First-principles data

formula & symmetry & case & functional & remark & result & experiment \\
\hline
Be$_2$SSe & I$\bar{4}$2d, no. 122 & substitutional As on the S site, 1 of 8 replaced & HSE06 & doubtful: differences from other cells or methods may come from unequal k-meshes, smearings or other settings & calculated maximum bandgap in the neighbourhood of the Fermi energy 2.159 eV; total spin magnetic moment of the cell 1 μ_B; largest local magnetic moment (spin contribution) 0.299 μ_B & - \\
(001) B$_4$Ir$_4$La surface & P4$_2$/n, no. 86 & d$_{slab}$ = 4.0 Å & r2SCAN+SOC & - & electronic density of states near the Fermi level (within about 0.2 eV) 0.395 states/eV per atom & - \\
(100) IrO$_4$Rb$_4$ surface & I4/m, no. 87 & d$_{slab}$ = 12.2 Å & HLE16 & not the ground state & largest local magnetic moment (spin contribution) 1.602 μ_B & - \\
Ag$_3$NaS$_2$Se$_2$Zr & Cmm2, no. 35 & - & r2SCAN+rVV10 & - & volume per atom 25.9 Å3/atom & - \\
lanthanum aluminum oxide & Imma, no. 74 & - & r2SCAN & - & unit cell dimension a 5.355 angstrom; lattice parameter b 7.565 angstrom; lattice constant c 5.370 angstrom; ρ 6.530 g/cm^3; average distance from each atom to its closest neighbor 2.020 angstrom; mean La–neighbor distance (12 nearest neighbors) 2.682 angstrom & LaAlO3 (perovskite, R-3c): density = 6.532 g/cm³ (from unit-cell volume) \\
Cu17In2 & R-3m & Li substituting for Cu (14-fold site), 1 in 34 & PBEsol & - & substitution energy -0.48 eV & - \\
(010) LaNi$_4$Y$_2$Zn$_2$ surface & C2/m, no. 12 & d$_{slab}$ = 8.2 Å & r2SCAN & - & electronic density of states near the Fermi level (within about 0.2 eV) 0.825 states/eV per atom & - \\
Al$_4$Mg$_2$Sr$_3$ & C2/m, no. 12 & - & BEEF-vdW & doubtful: it includes the strain energy of another functional's geometry & formation energy per atom -0.13 eV atom⁻¹ & - \\